Simulation summary

Q: What does PBEsol give for the band of the O-H stretch of hydrogen-bonded OH bonded to Si (the higher in wavenumber of 2 such; 2 modes per cell) at the reacting site after the step O-SiHCl2* + H2O → O-SiHCl(OH)* + HCl (earlier: SiHCl3 binds at O-H and loses Cl as HCl) on a-SiO2 terminated by OH at an areal density of 4.1 nm⁻² (cell area 1.5 nm²) (remark: one small patch, and a learned potential made the glass; the product may have lower forms)?
A: The mean length of the stretching bonds is 1.002 Å.

Task: estimate the rev-vdW-DF2 result for the band of the symmetric Si-Cl stretch of Cl bonded to Si (mixed with the Si-Si stretch of SiH bonded to two Cl and Si; one mode per cell) at the reacting site after the step SiH2Cl2(g) → SiHCl2* + H* (at two bonded surface atoms (bare Si and bare Si)) on otherwise hydrogen-terminated Si(110) surface (cell area 1.3 nm²) (remark: the product may have lower forms).
Answer: mean length of the stretching bonds 2.076 Å